r²SCAN run on AuAg2Sn [P4/mmm] finished: cell length a = 4.153 Å, c = 4.382 Å
r²SCAN run on orthorhombic BaAg2Ge2 [Fmmm, #69] finished: cell length a = 6.546 Å, cell length b = 6.541 Å, c = 10.74 Å, density = 7.198 g/cm³, average nearest-neighbor distance = 2.791 Å, average distance from Ge to its 5 nearest neighbors = 2.678 Å